DFT results

non-crystalline In-Zn oxide of metal composition In:Zn = 1:1, Zn atom (bonded to 4 O at 1.97 to 2.02 Å), pristine structure from quench run 6
functional: r2SCAN with semicore states
remark: such values missed their lab check; a learned potential made the glass
⁶⁷Zn C_Q: -9.2 MHz

non-crystalline In-Zn oxide of metal composition In:Zn = 1:3, Zn atom (bonded to 4 O; 3.55 Å from the defect) at interstitial H (charge -1; as a hydroxyl; nearest metals Zn at 2.3 Å, Zn at 2.4 Å, Zn at 2.4 Å, In at 2.7 Å and Zn at 2.8 Å)
functional: DFT (r2SCAN)
remark: such values missed their lab check; a learned potential made the glass; it may ionize in a larger cell; metals trap two of the electrons, and in HSE06 such forms are almost never as stable as charge +1; includes a lasting rearrangement of the glass
⁶⁷Zn C_Q: -21.8 MHz
electric field gradient asymmetry parameter: 0.50